First-principles data

monoclinic Pd$_3$Ca$_2$O$_8$ in C2/m was studied in r2SCAN, where its vib. free energy (50 K) equals 70 meV/atom, its vib. free energy (100 K) equals 69 meV/atom, its vib. free energy (200 K) equals 62 meV/atom, its vib. free energy (298 K) equals 48 meV/atom, its vib. free energy (600 K) equals -31 meV/atom and its vib. free energy (1000 K) equals -191 meV/atom.
Within r2SCAN+rVV10, Rb2AgTaS4 in Fddd is found to have a ΔH$_f$ of -1.21 eV per atom.
Ho3CuSiS7 in P63 was studied in r2SCAN, where its ΔH$_f$ equals -1.77 eV per atom.
Within HSE06, melilite-type ZnSr$_2$Ge$_2$O$_7$ is found to have a clamped-ion dielectric permittivity ε(∞) of 2.91, a refraction index of 1.71, a Δn of 0.005, a sub-bandgap reflectance of 0.068 and an electronic dipole polarizability of 16.5 Å³ per formula unit.
Within r2SCAN, triclinic SrZrP$_2$O$_8$ in P-1 is found to have a maximum phonon frequency of 1217 cm⁻¹, an ω$_{LO}$,max at Γ of 1217 cm⁻¹, a mean phonon frequency of 474 cm⁻¹, an equivalent Debye temperature for the first phonon frequency moment of 910 K, a widest phononic band gap of 235 cm⁻¹ and a zero-point energy of 88.2 meV/atom.
Within r2SCAN, BaCuPS4 in I-4 is found to have a n$_o$ of 2.358 and a refractive index n$_c$ (E ∥ c) of 2.165.
triclinic Cu$_2$Fe$_5$P$_6$O$_{24}$ in P-1 was studied in r2SCAN+U, where its NN P–O separation equals 1.50 Å, its NN Fe–O separation equals 1.86 Å and its NN Cu–O separation equals 1.92 Å.
Within r2SCAN, orthorhombic HgAg$_2$SiSe$_2$S$_2$ in Fmm2 is found to have a c$_V$(298 K) of 0.276 J g⁻¹ K⁻¹.
monoclinic InMnCuTe$_3$ in Cm was studied in HSE06, where its clamped-ion dielectric permittivity ε(∞) equals 8.12, its refraction index equals 2.85, its Δn equals 0.063, its sub-bandgap reflectance equals 0.231 and its electronic dipole polarizability equals 30.4 Å³ per formula unit.
orthorhombic GaYSi in Imma was studied in r2SCAN, where its % change in a per 1% change in cell volume equals 0.47, its Δb/b (%) per 1% ΔV/V equals 0.33 and its percent change in lattice parameter c per 1% change in volume equals 0.20.
TlCuThSe3 in Cmcm was studied in r2SCAN and r2SCAN+rVV10, where its wavenumber of the highest-lying longitudinal polar phonon equals 223 cm⁻¹.
Holes in monoclinic La$_4$N$_2$Te$_2$Se in C2/m was studied in r2SCAN+SOC (remark: The undoped crystal's own electrons and holes change the coefficient by 10 μV/K or more up to 10¹⁸ per cm³ at 900 K, and the second set's often at heavier doping and lower temperature too. Those values hang on the gap, and on giving electrons and holes the same relaxation time. r2SCAN usually makes a gap too narrow. HSE06 gives these bands a gap of 1.21 eV), where its Seebeck coefficient S at room temperature and doping concentration 1e+18 cm⁻³ equals 468 uV/K, its Seebeck coefficient S at room temperature and doping concentration 1e+19 cm⁻³ equals 275 uV/K, its Seebeck coefficient S at room temperature and doping concentration 1e+20 cm⁻³ equals 119 uV/K and its Seebeck coefficient S at room temperature and doping concentration 1e+21 cm⁻³ equals 40 uV/K.
Within r2SCAN, monoclinic NaGeSbO$_5$ in C2/c (at 600 K) is found to have an a-axis lattice thermal conductivity of a single 100 nm grain of 1.8 W/m-K, an intragranular κ$_{lat}$ along the b axis (grain size 100 nm) of 1.6 W/m-K and a lattice contribution to the thermal conductivity along c within one grain of size 100 nm of 1.9 W/m-K.
Within r2SCAN, orthorhombic ordered Ba$_{1.5}$Sr$_{0.5}$Si in Pmc2$_1$ is found to have a Fröhlich coupling constant α for electrons of 0.604, an electron polaron binding energy of 14 meV, a m*$_{pol}$ (electron) of 0.60 m_e, a hole polaron coupling constant (Froehlich alpha) of 0.762, a binding energy of the hole polaron of 17 meV and a hole effective mass including the polaron correction of 0.91 m_e.
Ca2SiO4 in P21/c (at 600 K) was studied in r2SCAN, where its phononic part of the thermal conductivity equals 2.3 W/m-K, its lattice thermal conductivity κ$_{pure}$ of isotopically pure material equals 2.3 W/m-K, its lattice thermal conductivity including grain-boundary scattering (100 nm grains) equals 2.0 W/m-K, its lattice thermal diffusivity (D$_{lat}$) equals 0.82 mm²/s, its constant-volume volumetric heat capacity ρc_v equals 2.77 MJ/(m³ K) and its heat-capacity-weighted mean anharmonic linewidth relative to frequency (%) equals 4.3.
Within r2SCAN+rVV10, monoclinic HfMnSe$_4$ in P2/m (at 600 K) is found to have a median group velocity of heat-carrying phonons along the direction of lowest thermal conductivity of 1.2 km s⁻¹ and a median lifetime of heat-carrying phonons along the direction of lowest thermal conductivity of 30 ps.